With SOGGA, we obtain for AgCuZnGeTe4 (I-4) a volume per atom of 27.7 Å^3/atom.